First-principles data

Within hybrid DFT (HSE06), GaNi2Ta2 (Cmmm) is found to have a calculated band gap of 0.00 eV.

Ca2HgP2 (I4/mmm) was studied in DFT (PBEsol), where its energy of formation equals -0.81 eV/atom.

Within hybrid DFT (HSE06), AlAsHNa (P63mc) (-2% [11-20] uniaxial strain) is found to have a calculated band gap of 2.63 eV.

AgCuScSi (F-43m) (at the lattice parameters of ScAgCuAl) was studied in HSEsol, where its density of states within about 0.2 eV of the Fermi level equals 0.256 states/eV per atom and its mean Fermi velocity equals 8.740 10⁵ m/s.

HgMgP4Sn2 (I-4) was studied in DFT (r2SCAN) (remark: without LO-TO splitting), where its top optical phonon equals 365 cm-1.

Within DFT (LDA), Al2As2GaSb (P1) is found to have an energy of formation of -0.31 eV/atom.

LiZn2ScO4 (I-42m) (on the lattice of LiZn2AlO4) was studied in hybrid DFT (HSE06), where its calculated band gap equals 4.67 eV.

Within DFT (r2SCAN), KRbS5 (Cm) (pressure: 1.5 GPa) is found to have a lowest optical phonon at the zone centre (negative if imaginary) of 53.80 cm⁻¹, a mean electronic relative permittivity of 3.796 and a long-wavelength refractive index (mean over directions) of 1.948.

H2HfSe (R-3m) ((0001) biaxial strain, ε = -1%) was studied in HSE06+D3, where its calculated band gap equals 1.19 eV.

Within DFT (r2SCAN), FeSi-type RuSi (P213) is found to have a lowest optical phonon at the zone centre (negative if imaginary) of 165.9 cm⁻¹.

AlNb2W3 (P4/mmm) was studied in HISS, where its volume equals 16.2 Å³/atom.

Br6CsGeSc (P312) (pressure: 4 GPa) was studied in DFT (PBEsol), where its lowest optical phonon at the zone centre (negative if imaginary) equals -36.06 cm⁻¹, its mean electronic relative permittivity equals 4.654 and its long-wavelength refractive index (mean over directions) equals 2.157.

Within DFT (r2SCAN), Mg3BN3 (P63/mmc) (+3% uniaxial strain along [1-100]) is found to have a calculated smallest direct gap of 1.601 eV.

Within PBEsol+D3(BJ), Al2AsBP2 (P3m1) is found to have a mean electron mass of 0.34 m_e.

AsGa3InSb3 (Cm) was studied in DFT (PBEsol), where its energy of formation equals -0.12 eV/atom.

AuGaSe2 (P42/m) was studied in DFT (r2SCAN), where its elastic Debye temperature equals 109.7 K.

GaMgPdPt (Pmmm) was studied in mBEEF, where its volume equals 14.5 Å³/atom.

AuPt (Pmma) was studied in DFT (PBEsol), where its lowest optical phonon at the zone centre (negative if imaginary) equals 21.32 cm⁻¹.

molybdenum monoarsenide (P-6m2) was studied in AM05, where its density of states within about 0.4 eV of the Fermi level equals 0.496 states/eV per atom.

Within MACE-MPA-0+D3(BJ) (machine-learned potential), In2S4Te (C2/m) ((001) biaxial strain, ε = -0.75%) is found to have a volume of 25.5 Å³/atom.

Within r²SCAN-L, Ni6P4Zr (P-6m2) is found to have a density of states within about 0.4 eV of the Fermi level of 0.595 states/eV per atom.

CuTi2Zn (I4/mmm) was studied in hybrid DFT (HSE06), where its volume equals 14.9 Å³/atom.

CdAlSbTe (R3m) was studied in DFT (r2SCAN), where its energy of formation equals -0.39 eV/atom.

HfS6TiZr (P3m1) (+1.5% [11-20] uniaxial strain) was studied in vdW-DF-cx (remark: doubtful: the cells may differ in a second way, such as a distortion that only some of them made, so their differences needn't come from the stated change), where its calculated smallest direct gap equals 0.388 eV.

B3CHf4 (P4/mmm) was studied in hybrid DFT (HSE06), where its calculated band gap equals 0.00 eV.

Within optB88-vdW, CaCu2S4Si (I-42m) is found to have a hole mass (harmonic mean over directions) of 0.836 m_e.

palladium dioxide (P-3m1) was studied in HSE06+D3, where its lowest optical phonon at the zone centre (negative if imaginary) equals 542.1 cm⁻¹.

Within DFT (r2SCAN), Ge9Sn (I-4m2) (remark: without LO-TO splitting) is found to have a top optical phonon of 286 cm-1.

Within PET-OMAD-S (machine-learned potential), CaMg2Sr3 (P4/mmm) is found to have a bulk modulus of 17 GPa.

silver metaborate (I-42d) was studied in DFT (PBEsol) (remark: without LO-TO splitting), where its top optical phonon equals 948 cm-1.

AuBS2 (P21) was studied in DFT (PBEsol) (remark: doubtful), where its static permittivity equals 14.1.

Within DFT (r2SCAN), AsO3Sc (R3m) (at the lattice parameters of YAsO3) is found to have a calculated band gap of 3.95 eV.